Crystal & System & Functional & r(H–Mo) for the bond formed, product structure [Å] & r(O–Si) for the bond formed, product structure [Å] \\
\hline
H-passivated Si(100)-2×1 with each dimer atom bonded to one H & reaction Si-H* + MoOF4 → Si-(MoOF4·H)*, 1.18 nm² supercell & r2SCAN+rVV10 & 1.70 & 1.69 \\
(101) face of α-cristobalite (SiO$_{2}$) bearing 4.9 silicon–hydrogen bonds per square nanometer & reaction Si-H* + MoOCl4 → Si-(MoOCl4·H)*, 1.63 nm² supercell & r2SCAN+rVV10 & 1.65 & 1.66 \\